Computed values

[r2SCAN meta-GGA] Fe2Ru3Ge [R-3m]: atomic volume = 13.3 Å^3/atom
[r2SCAN meta-GGA] Al₂ZnSrS₅ [No. 33]: computed band gap = 3.15 eV
[r2SCAN meta-GGA] FeO3 [Im-3]: modulus of rigidity = 69 GPa, E-modulus = 182 GPa
[r²SCAN+U+rVV10] NbMnP₂O₆ [No. 1] (remark: the magnetic order is undecided): magnetization M = 0.14 μB per atom
[r²SCAN+rVV10] BaSe₂S [No. 35], (100)-oriented surface: surface formation energy = 0.62 J/m^2
[AFQMC on cohesion (with the RPA's size correction)] wolframite-type ScNbO4 [P2/c]: AFQMC cohesive energy = 7.03 eV atom⁻¹, correlation share of E_coh = 36 %
[r²SCAN+rVV10] Al₂Zn₂PN₅ [No. 7]: atomic volume = 10.4 Å^3/atom
[r2SCAN meta-GGA] Rh₅CoMg₂B₂ [No. 127]: magnetization M = 0.32 μB per atom
[HSE06 hybrid DFT] TiTa3WB5O20 [Imm2]: Young's modulus E from the HSE06 hybrid functional = 439 GPa, shear modulus (HSE06) = 175 GPa
[r2SCAN meta-GGA] Y₂CaBa₂C₃ [No. 11]: magnetization M = 0.00 μB per atom
[r2SCAN meta-GGA] SnCrS₂ [No. 13]: ρ = 4.69 g/cm³, energy above the lowest-energy combination of other phases = 37 meV per atom, cohesive energy Ec = 3.88 eV atom⁻¹, Fermi-level density of states = 0.19 per eV per atom
[r²SCAN+U] Fe2ScVO6 [R3]: formation energy per atom = -2.44 eV atom⁻¹
[r²SCAN+U] YCoB₂O₆ [No. 15]: atomic volume = 9.5 Å^3/atom
[r2SCAN meta-GGA] MoGa₂O₅ [No. 58]: atomic volume = 12.6 Å^3/atom
[r2SCAN meta-GGA] AlHfBO5 [P-1]: magnetization M = 0.00 μB per atom
[r2SCAN meta-GGA] thiospinel V₂CuS₄: atomic volume = 17.1 Å^3/atom